orthorhombic Th$_{3}$Pt$_{3}$As$_{4}$ (thorium platinum arsenide) (Imm2) | r2SCAN+rVV10 | net moment 0.00 μB per atom
trigonal KNb$_{6}$Se$_{8}$ (potassium niobium selenide) (P$\bar{3}$) | r2SCAN | energy of formation -1.09 eV per atom
Nb5VSn2 (P-4m2) | PBE | density 8.54 g/cm³ | energy above competing phases 20 meV/atom | cohesive energy 5.97 eV/atom | states at Fermi level 1.52 per eV per atom
B2 VRu | PBE | net moment 0.29 μB per atom
trigonal LiMg$_{3}$S$_{2}$Br$_{3}$ (P3m1) | r2SCAN+rVV10 | density 3.27 g/cm³ | energy above competing phases 78 meV/atom | cohesive energy 3.60 eV/atom
orthorhombic HfOsB (hafnium osmium boride) (Pnma) | PBE | net moment 0.00 μB per atom
GdLuSeS (R3m) | r2SCAN | shear modulus 46 GPa | Young's modulus 117 GPa
monoclinic LiOH·3H$_{2}$O (Pm) | r2SCAN+D4 | net moment 0.00 μB per atom
orthorhombic Ba$_{2}$BeAs$_{2}$ (barium beryllium arsenide) (Ibam) | HSE06 | calculated band gap 1.12 eV
monoclinic LiVO$_{2}$F$_{2}$ (P2$_{1}$/c) | r2SCAN+U | oxidation limit against Li 4.44 V | reduction limit against Li 3.96 V | capacity for Li of the first step of oxidation 105 mAh/g | capacity for Li of the first step of reduction 63 mAh/g
hexagonal CsBF$_{4}$ (P6$_{3}$mc) | HSE06 | energy of formation -3.17 eV per atom [lab value: CsBF4 (Pnma): formation enthalpy -1887.8 kJ/mol (298 K)]
triclinic K$_{3}$AgCu$_{2}$O$_{6}$ (potassium silver copper oxide) (P$\bar{1}$) | r2SCAN+rVV10 | volume 14.2 Å³ per atom
BaSrAu4O4 (I-4m2) | G0W0 with spin-orbit coupling | calculated band gap 2.19 eV
orthorhombic LiAgVO$_{4}$ (lithium silver vanadium oxide) (Imma) | r2SCAN+U | energy of formation -1.74 eV per atom
trigonal VReCl$_{6}$ (vanadium rhenium chloride) (P$\bar{3}$1c) | r2SCAN+U+rVV10 | density 4.08 g/cm³ | energy above competing phases 15 meV/atom
tetragonal Rb$_{2}$NaNiF$_{6}$ (rubidium sodium nickel fluoride) (I4/mmm) | r2SCAN+U | volume 14.5 Å³ per atom